DFT results

compound & space group & theory & formation enthalpy [eV/atom] & lab value \\
\hline
HfSnF8 & C2/c & r2SCAN+rVV10 & -3.3 & - \\
RbEuF3 & Pnma & GGA-PBE & -3.3 & - \\
(SCl3)(PCl6) & P3 & r2SCAN+D4 & -0.5 & - \\
IrTc$_3$ & P6$_3$/mmc & r²SCAN & -0.2 & - \\
MoTlBr$_2$Cl$_4$ & C2 & r2SCAN+U+rVV10 & -1.0 & - \\
Al$_2$ZnCo & P4$_2$/mnm & GGA-PBE & -0.3 & - \\
germanium difluoride (GeF$_2$) & Pnma & r2SCAN+rVV10 & -2.1 & GeF2 (P212121): formation enthalpy = -157.35 kcal/mol, or -2.2745 eV/atom (298 K) \\
MgInPTe & Pmn21 & HSE & -0.6 & - \\
Os$_2$LaAs$_2$ & I4/mmm & r²SCAN & -0.5 & - \\
RuLaCa$_5$Ba$_2$ & Cmcm & r²SCAN & -0.1 & - \\
indium antimonide (InSb) & P6$_3$/mmc & r²SCAN & 0.0 & InSb (ZnS type, F-43m): formation enthalpy = -30.7 kJ/mol (298 K) \\
nickel triphosphide (NiP$_3$) & Im-3 & r²SCAN & -0.3 & formation enthalpy = -39.318 kcal/mol (298 K) \\